Simulation summary

Crystal, Symmetry, Theory, Remark, Formation enthalpy [eV atom⁻¹]
TaW4, I4/m, DFT-PBEsol, -, -0.08
Cd3S2Se, Immm, rVV10, -, -0.59
ordered SnS0.8Se0.2, R-3m, N12, -, -0.36
Rh2InSn3, Fmm2, WC, doubtful: it includes the strain energy of another functional's geometry, -0.43
Ta4Nb3V, P4/mmm, DFT (LDA), doubtful: it includes the strain energy of another functional's geometry, 0.04
Ti2NiPt, P4mm, DFT-PBEsol, -, -0.55
NbMo2Ru, Ama2, PET-OMAD-S (machine-learned potential), -, -0.04
Sc3In2GaN6, P3m1, r2SCAN+D3(BJ), -, -1.10
Pb2HgSe2Te, P-3m1, DFT (LDA), -, -0.31
HgInF5, Cmcm, DFT-r2SCAN, -, -2.25
NbCd3, Pm-3m, DFT-HSE06, -, 0.13
CaAg2In, P4/mmm, DFT-PBEsol, -, -0.21
LaBiGa2O6, R3, SevenNet-l3i5 (machine-learned potential), -, -2.08
MgSb2F12, P-1, HSE06+D3(BJ), -, -2.62
SrAg2S2, P-3m1, DFT-HSE06, -, -1.03
Rb2H2Te, C2/c, AM05, doubtful: it includes the strain energy of another functional's geometry, -0.57
Pd2AuZn3, P4/mmm, DFT-HSE06, -, -0.56
CaZn2Al2, P4/nmm, DFT-PBEsol, -, -0.26
ZrPdCu4, F-43m, DFT-PBEsol, -, -0.35
LiCaCO3F, P-6m2, RPA@r2SCAN, -, -2.45
ordered Sr0.5Ca0.5PbO3, Pmc21, SOGGA11, doubtful: it includes the strain energy of another functional's geometry, -1.36
LaIn2SbTe6, Pm, DFT (LDA), -, -0.50
BaSr2Ca3Mg6, C2/m, DFT-PBEsol, -, -0.06
MgTiRhAl, F-43m, TM, -, -0.54